## vapor-phase HI addition to WOCl4 producing W(OH)Cl4I
ωB97X-D3(BJ) results
atomic charge of W in the first reactant from Hirshfeld population analysis: 0.69 e
R_H–I (reacting bond in reactant 2): 1.61 Å
second-reactant Mayer bond order for the H–I bond that undergoes reaction: 0.99

## the gas-phase addition WO2Cl2 + Si2H6 → WO(SiH3O)(SiH3)Cl2
ωB97X-D3(BJ) results
atomic charge of W in the first reactant from Hirshfeld population analysis: 0.78 e
Si-Si bond length (reacting bond, second reactant): 2.33 Å
MBO(Si–Si) for the reacting bond in the second reactant: 0.95
Hirshfeld charge q(Si) at the reaction centre of the second reactant: 0.2 e